When Y6SnP2Se3 in C2/m is calculated with DFT (r2SCAN), the colour CIELAB (L*) is 60, the colour CIELAB (a*) is 2, the colour CIELAB (b*) is 1 and the colour CIELAB (C*) is 2. When YPtAl₁₁ intermetallic in C2/m, #12 is calculated with DFT (r2SCAN), the colour CIELAB (L*) is 90, the colour CIELAB (a*) is 1, the colour CIELAB (b*) is 1 and the colour CIELAB (C*) is 2.